DFT results

| compound | symmetry | case | method | 450 nm refractive index (RI) of the film | extinction coefficient k of the film at 450 nm |
|---|---|---|---|---|---|
| orthorhombic iron tetraboride | - | gap: HSE06, wavelength: 450, period: 100, width: 30, height: 150 | r2SCAN, with independent particles | 3.86 | 1.86 |
| Cu4B4TeSe7 | No. 1 | gap: HSE06, wavelength: 450, period: 100, width: 30, height: 150 | r2SCAN with the gap of HSE06, with independent particles | 3.35 | 0.01 |
| NiPd4O5 | P42/m | gap: HSE06, wavelength: 450, period: 100, width: 30, height: 150 | r2SCAN+U with the gap of HSE06, with independent particles | 3.77 | 1.19 |